Simulation summary

We ran r²SCAN+U+rVV10 on K2MnInCl6 [P-1] and found that its volume is 27.2 Å³/atom.
We ran r²SCAN on Ce2P6PaTh3 [C2/m] and found that its sizes of spin moments (with spin-orbit coupling, Ce) is 0.84 μB.
We ran r²SCAN+U on Ag4BaCu3F12 [Im-3] and found that its site moments (Cu) is 0.75 μB and its site moments (F) is 0.06 μB.
We ran r²SCAN on ScSn2 [Cmmm] and found that its absorption of a small sphere in water (400 to 700 nm) is 12 μm²/μm³ and its absorption of a small sphere in water (700 to 1350 nm) is 4.5 μm²/μm³.
We ran r²SCAN+rVV10 on In2Se5 [Cc] and found that its hole density of states mass is 2.6 m_e, its effective density of valence states at 300 K is 1.1e+20 per cm³ and its distance to the next valence band is 0.00 eV.
When Cl6KTl2V [R-3] is calculated with r²SCAN+U+rVV10, the energy above hull is 20 meV/atom, the density is 4.23 g/cm³ and the formation energy with spin-orbit coupling is -1.487 eV/atom.
We ran r²SCAN on C14 Fe2Hf [P63/mmc] and found that its permittivity at 633 nm (ε1) is 3.4 and its permittivity at 633 nm (ε2) is 31.
When Cs3Li2PbF9 [P-3m1] is calculated with r²SCAN+SOC, the r2SCAN gap with the coupling is 3.16 eV.
We ran r²SCAN on CaSc2AlO [P4/mmm] and found that its absorption of a small sphere in water (400 to 700 nm) is 18 μm²/μm³ and its absorption of a small sphere in water (700 to 1350 nm) is 3.7 μm²/μm³.
When C3Cu3Hf2V4 [C2/c] is calculated with r²SCAN, the mean Bader basin volume (Hf) is 13.5 Å³, the mean Bader basin volume (V) is 9.4 Å³, the mean Bader basin volume (Cu) is 16.2 Å³ and the mean Bader basin volume (C) is 11.1 Å³.
When F2Hg3Se2 [I213] is calculated with r²SCAN, the nearest neighbours (Hg–Se) is 2.51 Å and the nearest neighbours (Hg–F) is 2.58 Å.
We ran r²SCAN on ScCo4Ge6 [I-42m] and found that its states at the Fermi level is 0.46 per eV per atom.
When Cs3RuO3 [Cmcm] is calculated with r²SCAN+rVV10, the formation energy is -1.37 eV/atom.
We ran r²SCAN on BrHSr [P4/nmm] and found that its mean electron effective mass is 0.54 m_e.
When FeNi2Zn [I4/mmm] is calculated with r²SCAN, the log moment slope with log volume is 0.46 and the hydrostatic bulk modulus is 182 GPa.
We ran r²SCAN on La2Ru3Si5 [Ibam] and found that its electrons per atom (filled shells, Si 3p) is 2.7 and its band centre from the Fermi level (filled shells, Si 3p) is -3.59 eV.